DFT results

cobalt monosilicide in No. 198, bound S–vacancy pair, with the vacancy on the Si site,, S next to 7 Co and 6 Si, including the vacancy's formation, S taken from S2 gas, removed Si referred to the pure element by r²SCAN (remark: not checked against measurements) → heat of solution without zero-point correction 1.73 eV, ZPE-corrected solution energy 1.76 eV
clean (111) surface of gold, surface Au atom (bonded to 9 Au, and to Cl of the adsorbate; level with the adsorbate-free surface's top heavy atom; one of 3 alike) beside the adsorbed product of the step TiCl4 → TiCl3* + Cl*, coverage 0.86 per nm² by r²SCAN+rVV10 (remark: the real surface's full reconstruction is left out; the product may have lower forms) → shortest Au-Au bond distance 2.80 Å, maximum bond distance r$_{max}$(Au–Au) 3.20 Å, Au–Cl bond length to the adsorbate 2.64 Å